DFT results

* HgCd3STe3 (R3m): PBEsol (remark: without LO-TO splitting) top zone-centre optical mode 261 cm-1
* In2Te (Cmcm), -2% biaxial strain in the (100) plane: r²SCAN (remark: without LO-TO splitting) top zone-centre optical mode 114 cm-1
* Y2C electride, under biaxial strain of -0.8% in the (0001) plane: HSE06 (remark: without LO-TO splitting) top zone-centre optical mode 410 cm-1
* ordered Zn0.5Cd0.5S0.5Se0.5 (Cm): PBEsol (remark: without LO-TO splitting) top zone-centre optical mode 299 cm-1